DFT (r2SCAN) gives interstitial O in a stack with an a-HfO2 dielectric, TiN(001) top and bottom electrodes and 5.2 extra O per nm² (at interface 2, 1.8 Å away from the last atomic plane of the electrode, 8.6×10¹³ cm⁻²) (remark: one site in one model; the defect moves or rebonds away from this site) a number of electrons transferred from the defect to the electrode (Bader) of -0.90, a shortest bond distance from the O atom, to a neighboring Ti of 1.8 angstrom and a charge state of the O atom by Bader charge partitioning of -1.21 e.

DFT (PBEsol) predicts that Cl on O's site in a stack of orthorhombic Hf0.5Zr0.5O2 between TiN(111) electrodes (1.6 Å from the electrode's outer plane at interface 1, at a site bonded to 3 Ti + 1 Zr, 6.3×10¹³ per cm²) (remark: one site in one model; the defect moves or rebonds away from this site) has a number of electrons transferred from the defect to the electrode (Bader) of 0.39 and a charge state of the Cl atom by Bader charge partitioning of -0.91 e.